First-principles data

At the transition-state theory on r²SCAN+rVV10 level, H2 adsorbed on amorphous Si3N4 with 4.3 NH2 and 4.3 NH per nm², carrying the product of N-H* + Mo(NtBu)2(NMe2)2 → N-Mo(NtBu)2(NMe2)* + HNMe2 (2.33 nm² cell) (remark: not checked against measurements; one patch of a glass that a learned potential made; the slab has a lower form) shows a Arrhenius activation energy of molecular desorption (250 °C) of 0.00 eV, a log10 of the prefactor of molecular desorption in s⁻¹ (250 °C) of 12.9, a log10 of the rate constant of molecular desorption in s⁻¹ (150 °C) of 12.9, a log10 of the rate constant of molecular desorption in s⁻¹ (250 °C) of 12.9, a log10 of the rate constant of molecular desorption in s⁻¹ (350 °C) of 12.9 and a log10 of the rate constant of molecular desorption in s⁻¹ (450 °C) of 12.9.
At the transition-state theory on r²SCAN+rVV10 level, bis(ethylcyclopentadienyl)ruthenium adsorbed on a full inhibitor layer of (dimethylamino)trimethylsilane (bound by SiMe3(NMe2) + H* → SiC3H9* + C2H7N; 0.7 per nm²) on methylated amorphous SiO2 as a model for SiOCH, with 2.8 Si–CH3 nm⁻² and 1.4 OH nm⁻² (1.45 nm² cell) (remark: not checked against measurements; one patch of a glass that a learned potential made; the slab may have a lower form; with estimated vibrations) shows a Arrhenius activation energy of molecular desorption (250 °C) of 0.61 eV, a log10 of the prefactor of molecular desorption in s⁻¹ (250 °C) of 18.2, a log10 of the rate constant of molecular desorption in s⁻¹ (150 °C) of 10.9 and a log10 of the rate constant of molecular desorption in s⁻¹ (250 °C) of 12.4.
At the transition-state theory on optB88-vdW//r²SCAN+rVV10 level, HfCl4 adsorbed on a full inhibitor layer of 1,2,4-triazole (bound by triazole → C2H3N3*; 2.7 per nm²), less one molecule per cell, on bare W(110) slab (1.48 nm² cell) (remark: not checked against measurements; with estimated vibrations) shows a Arrhenius activation energy of molecular desorption (250 °C) of 2.97 eV, a log10 of the rate constant of molecular desorption in s⁻¹ (150 °C) of -17.0, a log10 of the rate constant of molecular desorption in s⁻¹ (250 °C) of -10.3 and a log10 of the rate constant of molecular desorption in s⁻¹ (350 °C) of -5.7.
At the transition-state theory on rev-vdW-DF2//r²SCAN+rVV10 level, tricarbonyl(trimethylenemethane)ruthenium adsorbed on amorphous HfO2 with 6.7 OH per nm² (1.19 nm² cell) (remark: not checked against measurements; one patch of a glass that a learned potential made) shows a Arrhenius activation energy of molecular desorption (250 °C) of 0.57 eV, a log10 of the rate constant of molecular desorption in s⁻¹ (150 °C) of 10.1, a log10 of the rate constant of molecular desorption in s⁻¹ (250 °C) of 11.5, a log10 of the rate constant of molecular desorption in s⁻¹ (350 °C) of 12.4 and a log10 of the rate constant of molecular desorption in s⁻¹ (450 °C) of 13.0.
At the transition-state theory on HSE06-D3(BJ)//r²SCAN+rVV10 level, trimethylaluminium adsorbed on a full inhibitor layer of bis(dimethylamino)dimethylsilane (bound by SiMe2(NMe2)2 + H* → SiC4H12N* + C2H7N; 1.8 per nm²) on OH-terminated amorphous Al2O3 (7.2 OH nm⁻²) (1.11 nm² cell) (remark: not checked against measurements; one patch of a glass that a learned potential made; the slab has a lower form; with estimated vibrations) shows a Arrhenius activation energy of molecular desorption (250 °C) of 1.66 eV, a log10 of the rate constant of molecular desorption in s⁻¹ (150 °C) of 0.1, a log10 of the rate constant of molecular desorption in s⁻¹ (250 °C) of 3.9 and a log10 of the rate constant of molecular desorption in s⁻¹ (350 °C) of 6.4.
At the transition-state theory on r²SCAN+rVV10 level, tetrakis(dimethylamido)hafnium adsorbed on a full inhibitor layer of HCOOH (bound by HCOOH → CHO2* + ½ H2; 7.6 per nm²), less one molecule per cell, on bare Ru(0001) slab (1.57 nm² cell) (remark: not checked against measurements; with estimated vibrations) shows a Arrhenius activation energy of molecular desorption (250 °C) of 0.84 eV, a log10 of the prefactor of molecular desorption in s⁻¹ (250 °C) of 19.1, a log10 of the rate constant of molecular desorption in s⁻¹ (150 °C) of 9.0, a log10 of the rate constant of molecular desorption in s⁻¹ (250 °C) of 11.0 and a log10 of the rate constant of molecular desorption in s⁻¹ (350 °C) of 12.3.
According to transition-state theory on r²SCAN+rVV10, p-toluidine adsorbed on bare Mo(110) slab (1.12 nm² cell) has a Arrhenius activation energy of molecular desorption (250 °C) of 3.57 eV, a log10 of the prefactor of molecular desorption in s⁻¹ (250 °C) of 20.1, a log10 of the rate constant of molecular desorption in s⁻¹ (150 °C) of -22.5, a log10 of the rate constant of molecular desorption in s⁻¹ (250 °C) of -14.3, a log10 of the rate constant of molecular desorption in s⁻¹ (350 °C) of -8.8 and a log10 of the rate constant of molecular desorption in s⁻¹ (450 °C) of -4.9.